| Formula | Symmetry | Theory | net spin moment [μB per atom] |
|---|---|---|---|
| sodium cadmium oxide NaCd₃O₄ | Cmmm | r²SCAN | 0.12 |
| potassium sodium bismuth telluride KNa₂BiTe₃ | P2₁3 | r²SCAN | 0.00 |